First-principles data

Zn$_{3}$In$_{2}$O$_{6}$ (space group R3m, #160) by r2SCAN0 => volume per atom 12.5 Å³ per atom
Na$_{2}$CuAg$_{3}$Cl$_{6}$ (space group C2, #5) by HSE => calculated band gap E$_{g}$ 2.77 eV
MgScCu$_{4}$ (space group F$\bar{4}$3m, #216), -2% uniaxial strain along [111] by OFR2 => D(E) averaged from about 0.2 eV below to about 0.2 eV above E$_{F}$ 0.515 states/eV per atom, E$_{strained}$ − E$_{unstrained}$ 3.343 meV/atom, uniaxial stress (tension positive) -3.958 GPa
TiRhAl2 (space group P4mm) by GGA-PBEsol => elastic tensor component C$_{44}$ 112.7 GPa
Mg2ZnSSe2 (space group Cmc21) by r²SCAN => static dielectric constant 7.4
L12 Fe3Pt (space group Pm-3m), -1.5% biaxial strain in the (111) plane by HSE => calculated band gap E$_{g}$ 0.00 eV
GaAlNP (space group P3m1, #156) by vdW-DF-cx => calculated band gap E$_{g}$ 0.00 eV
HfNb$_{2}$Mo (space group P4/mmm, #123), +4.5% shear strain between [001] and [100] by HSE (remark: without LO-TO splitting) => ω$_{max}$(Γ) 227 cm-1